Computed values

## sapphire (aluminum(III) oxide), interstitial platinum atom, total spin moment of 0 μB in the 0 charge state and 1 μB in the -1 charge state, with a metastable structure in the 0 charge state
DD-r2SCAN results
remark: one charge is never the lowest (negative U); one vibration describes it poorly; such values missed their lab check
dimensionless Huang–Rhys coupling constant S for the defect relaxing in charge state 0 from its charge -1 geometry: 57
effective mode energy in charge state 0, one-dimensional 0/-1 configuration coordinate: 23 meV
effective mode energy in charge state -1, one-dimensional 0/-1 configuration coordinate: 26 meV
luminescence band width at 0 K for capture of a hole by the defect with charge -1: 0.54 eV

## α-quartz SiO2 in P3221, Ag on Si's site, net spin 1 μB at charge -2 and 0 μB at charge -3, in a metastable form at charge -2
DFT-HSE06 results
remark: an unsure charge correction; one vibration describes it poorly; such values missed their lab check
dimensionless Huang–Rhys coupling constant S for the defect relaxing in charge state -2 from its charge -3 geometry: 85
effective mode energy in charge state -2, one-dimensional -2/-3 configuration coordinate: 15 meV
dimensionless Huang–Rhys coupling constant S for the defect relaxing in charge state -3 from its charge -2 geometry: 45
effective mode energy in charge state -3, one-dimensional -2/-3 configuration coordinate: 25 meV
luminescence band width at 0 K for capture of a hole by the defect with charge -3: 0.51 eV

## 4H-carborundum, substitutional magnesium on the silicon site neighboring a silicon antisite on the carbon site, on the quasi-cubic site of C and the quasi-cubic site of Si, net spin 1 μB at charge +3 and 2 μB at charge +2
DFT-HSE06 results
remark: it has rearranged away from the named sites; one charge is never the lowest (negative U); one vibration describes it poorly; such values missed their lab check
dimensionless Huang–Rhys coupling constant S for the defect relaxing in charge state +3 from its charge +2 geometry: 20
effective mode energy in charge state +3, one-dimensional +3/+2 configuration coordinate: 21 meV
dimensionless Huang–Rhys coupling constant S for the defect relaxing in charge state +2 from its charge +3 geometry: 27
effective mode energy in charge state +2, one-dimensional +3/+2 configuration coordinate: 23 meV
emission bandwidth at 0 K for electron capture by a center of charge +3: 0.29 eV
luminescence band width at 0 K for capture of a hole by the defect with charge +2: 0.27 eV